DFT results

Q: What does r²SCAN on r²SCAN+rVV10 geometries give for a surface Hf atom (bonded to 6 O and H; 1.0 Å below the adsorbate-free surface's top heavy atom) beside reacted SiH3(NiPr2) (split into C6H16NSi (on Hf and O) and H (on Hf)) on bare monoclinic HfO2(001) (coverage 0.95 per nm²) (remark: the surface is metastable, as it has a lower form; other products may be lower)?
A: The Bader atomic charge q(Hf) in the electronic ground state is 2.58 e and the QTAIM charge of Hf in the presence of the core hole, including the hole's charge is 2.69 e.